HSE06+D3 gives monoclinic Hf3Te2SH3Br3 (No. 8) an energy of mixing from HfSHBr and HfTeHBr in the R3m structure of 0.288 meV/atom.